| Compound | System | Functional | Remark | +2/+1 CTL relative to the GaN VBM [eV] |
|---|---|---|---|---|
| Ga dangling bond with three N back-bonds plus an added Cl atom near the interface between SiO₂ and GaN(11̄00) | located in GaN, interface 1 at a distance of 0.6 Å | hybrid DFT (HSE06) | one site in one model; a metastable level; a lower structure may be missing; the passivant also bonds to other atoms; its depth differs with its charge; this method missed its lab check | 0.24 |